Calculations on a neutral P vacancy (site 6 of 6) in GaAl5P6 in Pm (24-atom cell, from the pure elements) with PBEsol+D3(BJ) (remark: doubtful: it includes the strain energy of another functional's geometry) yield a formation energy of 4.05 eV.